Boltzmann equation in r²SCAN, with Cu's mass set to 254 gives copper platinum sulfide (CuPt2S4) (P2/m, monoclinic) (temperature: 300, mass of: Cu, mass: 254.0) a Tr(κph)/3 at T = 300 K from the phonon Boltzmann equation at the r2SCAN level, with one atomic species assigned a different mass of 4.42 W m-1 K-1, a lattice thermal conductivity along the most conductive direction at 300 K (BTE, r2SCAN, atomic mass of one element changed) of 5.36 W m-1 K-1, a κ_lat along the lowest-conductivity axis (T = 300 K, BTE, r²SCAN, mass of one atomic species changed) of 3.75 W m-1 K-1, a r2SCAN-BTE phonon thermal conductivity anisotropy factor (highest/lowest direction) at 300 K after changing the atomic mass of one element of 1.43, a mean phonon thermal conductivity of the isotopically pure crystal at 300 K from the Boltzmann transport equation in r2SCAN, with the mass of one element altered of 4.47 W m-1 K-1 and a mean phonon Γ/ω at 300 K (r2SCAN BTE, atomic mass of one species altered) of 1.40 %.